Simulation summary

We ran Boltzmann equation in r2SCAN on BeGeN2 (space group Pna2_1) and found that its share of the lattice thermal conductivity that is tunnelling between modes at 300 K by the Boltzmann equation in r2SCAN is 0.22 %, its ratio of the best direction's lattice thermal conductivity to the worst's at 300 K by the Boltzmann equation in r2SCAN is 1.06, its lattice thermal conductivity in its worst direction at 300 K by the Boltzmann equation in r2SCAN is 65.23 W/(m K), its mean width of the phonons, as a share of their frequency, at 300 K by the Boltzmann equation in r2SCAN is 0.24 % and its mean lattice thermal conductivity at 300 K by the Boltzmann equation in r2SCAN is 67.24 W/(m K).
When Cd3InGa2As3S3 (space group Pmm2) is calculated with r²SCAN, the shear modulus is 26 GPa and the Young's modulus is 69 GPa.
We ran r2SCAN+rVV10 on As4Ru (space group P2_1/c) and found that its energy of formation is -0.22 eV per atom.
We ran phonons alone in r2SCAN, at 300 K on CrB-type GeY (space group Cmcm) (spin-orbit: if heavy) and found that its phonon-limited resistivity at 300 K in r2SCAN, with any correction for spin-orbit coupling is 28.23 μΩ cm and its mean free path of electrons at 300 K in r2SCAN, with any correction for spin-orbit coupling is 7.5 nm.
When As4CoCu3Si4Zr4 (space group P-42m) is calculated with r²SCAN, the largest atomic moment is 1.56 μB, the magnetisation is 0.08 T, the size of the spin polarisation at Fermi level is 25 % and the lead of parallel spins over the best other order is 4.5 meV per magnetic atom.
When SSc2Si (space group I4_1/amd) (pair: S Si) is calculated with a learned potential, in random cells that it relaxed and DFT didn't, the ordering energy by a learned potential, in cells that it relaxed and DFT didn't is 30 meV per atom.
We ran r2SCAN+U on Mo2Nb2O11 (010) (space group P-1) and found that its ionization potential is 8.55 eV.
When PbPtS (space group P213) (temperature: 600, bands: hse06, carriers: holes, doping: 19) is calculated with AMSET without the carriers' screening of phonons (r2SCAN's bands fitted to HSE06's, with spin-orbit coupling), the Seebeck coefficient with 10¹⁹ holes per cm³ at 600 K by AMSET is 301 μV/K.
When monoclinic Cu2S3Si (space group Cc) is calculated with r²SCAN, the shear modulus is 39 GPa and the Young's modulus is 103 GPa.
We ran Boltzmann equation in r2SCAN+rVV10 on HgZnSn2P4 (space group I-42m) (temperature: 300) and found that its mean lattice thermal conductivity at 300 K by the Boltzmann equation in r2SCAN is 9.07 W/(m K), its lattice thermal conductivity in its worst direction at 300 K by the Boltzmann equation in r2SCAN is 7.72 W/(m K), its ratio of the best direction's lattice thermal conductivity to the worst's at 300 K by the Boltzmann equation in r2SCAN is 1.26, its mean width of the phonons, as a share of their frequency, at 300 K by the Boltzmann equation in r2SCAN is 0.59 % and its share of the lattice thermal conductivity that is tunnelling between modes at 300 K by the Boltzmann equation in r2SCAN is 0.69 %.
When BiLaO3 (space group R-3) (carriers: electrons) is calculated with a thermal average over PBEsol's bands (fitted to HSE06's, with spin-orbit coupling), the electrons' conductivity mass on HSE06's bands is 0.838 mₑ.
When O6TeTi2 (space group Pbcn) is calculated with HSE, the energy of formation is -2.38 eV per atom.
We ran perturbation theory (r2SCAN) on cadmium gallate spinel (temperature: 300, bands: hse06, carriers: electrons, doping: 19) and found that its electronic permittivity, as AMSET was given it is 4.1.
We ran Boltzmann equation in r2SCAN on BiCsKLiO3 (space group P2_1/m) (temperature: 300) and found that its mean lattice thermal conductivity at 300 K by the Boltzmann equation in r2SCAN is 1.11 W/(m K), its lattice thermal conductivity in its worst direction at 300 K by the Boltzmann equation in r2SCAN is 0.83 W/(m K), its ratio of the best direction's lattice thermal conductivity to the worst's at 300 K by the Boltzmann equation in r2SCAN is 1.73, its mean width of the phonons, as a share of their frequency, at 300 K by the Boltzmann equation in r2SCAN is 4.80 % and its share of the lattice thermal conductivity that is tunnelling between modes at 300 K by the Boltzmann equation in r2SCAN is 15.00 %.
When Mo2NbTcU8 (space group Pmmm) is calculated with r2SCAN+rVV10, the net moment is 0.00 μB per atom.
When KSbSn (space group P6_3mc) is calculated with a fit to the RPA's screening (on r2SCAN's bands), the inverse range of the screening is 1.08 Å⁻¹.